DFT results

hafnium titanate (HfTiO4) in No. 26, (110) slab, film thickness 7.1 Å
functional: GGA-PBE
remark: doubtful: it includes the strain energy of another functional's geometry
surface energy: 0.4 J/m²

K4SeTe in R-3m, (11-20) surface, 11.1 Å film
functional: MACE-MPA-0 (machine-learned potential)
surface energy: 0.2 J/m²

(110) Mo3Ta3N4 surface in No. 99, film thickness 8.5 Å
functional: SevenNet-l3i5 (machine-learned potential)
surface energy: 1.8 J/m²

ScCu2N2I in P-6m2, (11-20) surface, 8.1 Å film
functional: r²SCAN
surface energy: 0.5 J/m²